{"formula": "Ir8PdZnB6", "sg": "Pmmm", "xc": "r2SCAN meta-GGA", "absorption cross section per unit volume of a small sphere in water from 400 to 700 nm [μm²/μm³]": 14, "absorption cross section per unit volume of a small sphere in water from 700 to 1350 nm [μm²/μm³]": 6.6}
{"formula": "Cu5Zn7", "sg": "C2/m", "xc": "r2SCAN meta-GGA", "interband ε2 at 3 eV": 13, "interband ε2 at 5 eV": 5.2}